First-principles data

| Crystal | Case | Functional | Remark | Ta–H bond length [angstrom] | Shortest Ta–N bond length [angstrom] | Distance from Ta to its farthest bonded N neighbor [angstrom] |
|---|---|---|---|---|---|---|
| distorted cubic TaN(100) without adsorbates | surface Ta atom (bonded to H and 5 N; 0.7 Å below the adsorbate-free surface's top heavy atom; one of 2 alike) beside intact adsorbed B2H6, surface coverage 0.65 nm⁻² | r2SCAN+rVV10 | the thin slab distorts; the surface is metastable, as it has a lower form; at best metastable, as a reacted form is lower | 2.15 | 2.18 | 2.31 |